First-principles data

## silicon (110) surface with one Si–H bond per top-layer atom, reaction Si-H* + Ti(NMe2)4 → Si-Ti(NMe2)3* + HNMe2 (ligand exchange on a hydrogen-ended surface), 1.25 nm² supercell
rev-vdW-DF2//r2SCAN+rVV10 results
remark: not checked against measurements
reaction energy (from the separated reactants to the separated products): 0.09 eV

## an O vacancy with 2 N in place of 2 O beside it near the interface of amorphous Al2O3 on amorphous SiO2, 1.2 Å into the amorphous Al2O3 from interface 1
HSE06 results
remark: one site in one model; the glass itself may hold the carrier; includes a wider rearrangement of the stack; an unsure charge correction; this method missed its lab check
transition level above valence band of amorphous Al2O3 (-2/-4): 4.87 eV